Calculated properties

Calculations on SnHf2S5Se in P3m1, No. 156 (+3% biaxial strain in the (0001) plane) with r2SCAN+D3(BJ) (remark: doubtful: two programs disagree under rev-vdW-DF2) yield a strain energy Es of 20.19 meV/atom.
With DD-RSH-CAM+SOC, we obtain for Pt2SnS3Se3 in P3m1, No. 156 (-2.4% biaxial strain in the (0001) plane, other dimensions held) a calculated VBM–CBM gap of 1.06 eV.